C₁₈H₁₇IO₃ [P2₁] | r2SCAN+rVV10 | hole mass (along b) 1.5 m_e | hole mass (along c) 31 m_e
Ba₂CuZn₃Sn₄ [P4̄m2] | r2SCAN | field gradient Vzz (Ba) 2.99 ×10²¹ V/m² | field gradient's asymmetry (Ba) 0.80 | quadrupole coupling size (Ba) 17.1 MHz | highest NQR line (Ba) 9.40 MHz | field gradient Vzz (Cu) -1.39 ×10²¹ V/m² | field gradient's asymmetry (Cu) 0.00
LiNi2P2 [I4/mmm] | r2SCAN | resistivity times mean free path along worst axis 12.0 ×10⁻¹⁶ Ω m²
Y₆Pd₂Ga [Immm] | r2SCAN | resistivity times mean free path along worst axis 50.9 ×10⁻¹⁶ Ω m²
Rh₃PdSn₂ [Cmmm] | r2SCAN | states at the Fermi level 0.58 per eV per atom
Na₃Au(S₂O₃)₂·2H₂O [P2₁/c] | r2SCAN shifted to the HSE06 gap | onset of direct absorption at 1 per μm 4.59 eV | calculated onset above band gap 0.01 eV | onset of direct absorption at 10 per μm 4.69 eV | direct absorption at 589 nm 0.00 per μm | efficiency of an ideal solar cell 0.5 μm thick by direct absorption 0.0 %
C₄H₁₈Cl₄MnN₈O₄ [P2₁/c] | r2SCAN+rVV10 | magnetisation 0.15 T
Y₃Sc₇Rh₄ [C2/m] | r2SCAN | states at the Fermi level 0.78 per eV per atom